Simulation summary

- tantalum disilicide (TaSi₂), slab model of the (001) surface, about 8 Å thick, with Ge for the outermost Si: PBEsol DOS near EF (about ±0.2 eV) 0.555 states/eV per atom